DFT results

compound & theory & remark & result \\
\hline
the gas-phase reaction VOCl3 + H2O → VOCl2(OH) + HCl & ωB97M-V//PBE0-D3(BJ) & not checked against measurements; the barrier from the reactants' complex may be much higher & one-step barrier height in enthalpy at 298 K with respect to the free reactants 58.9 kJ mol⁻¹; G$_{TS}$ − ΣG(separated reactants) at 298 K and 1 bar, one step 101 kJ mol⁻¹; G$_{TS}$ − ΣG(separated reactants) at 500 K and 1 bar, one step 130 kJ mol⁻¹; G$_{TS}$ − ΣG(separated reactants) at 700 K and 1 bar, one step 158 kJ mol⁻¹ \\
the gas-phase protolysis RuCp2 + HCl → RuCpCl + CpH & ωB97M-V//ωB97X-D3(BJ) & this method missed its lab check on activation energies; the saddle lies below the separated products & H(TS) − H(separated reactants) at 298 K on the singlet (S = 0) surface 156.3 kJ mol⁻¹ \\
reaction of TiF$_{4}$ with H$_{2}$O$_{2}$ to form Ti(OOH)F$_{3}$ and HF in the gas phase & PW6B95-D3(BJ)//ωB97X-D3(BJ) & the same calculation in ωB97M-V missed its lab check on activation energies & H(TS) − H(separated reactants) at 298 K on the singlet (S = 0) surface 25.8 kJ mol⁻¹ \\
the gas-phase reaction CrO2(OiPr)2 → CrO2(OH)(OiPr) + propene & CCSD(T)//PBE0-D3(BJ) & not checked against measurements & ΔH^‡(298 K), single step 220.8 kJ mol⁻¹ \\
gas-phase reaction CH3CH(CH3)NH2 → CH3CHCH2 + NH3 & ωB97M-V//PBE0-D3(BJ) & this method missed its lab check on main-group barriers & ΔH‡_298 (single step) 284.6 kJ mol⁻¹ \\
the gas-phase addition MoO2Br2 + HI → MoO(OH)Br2I & PW6B95-D3(BJ)//ωB97X-D3(BJ) & not checked against measurements; part of the path wasn't followed, so the barrier may be higher & H(TS) − H(separated reactants) at 298 K on the singlet (S = 0) surface 56.4 kJ mol⁻¹ \\
gas-phase protolysis Ti(N(CH3)2)4 + CH3OH → Ti(N(CH3)2)3(CH3O) + HN(CH3)2 & r2SCAN-D4//ωB97X-D3(BJ) & the same calculation in ωB97M-V missed its lab check on activation energies & H(TS) − H(separated reactants) at 298 K on the singlet (S = 0) surface -16.5 kJ mol⁻¹ \\
gas-phase reaction Co(MeCp)(CO)2 + NH3 → Co(NH2)(CO)2 + MeCpH & ωB97M(2)//PBE0-D3(BJ) & not checked against measurements; the saddle lies below the separated products; the products need a change of spin; the barrier from the reactants' complex may be much higher & one-step barrier height in enthalpy at 298 K with respect to the free reactants 218.6 kJ mol⁻¹ \\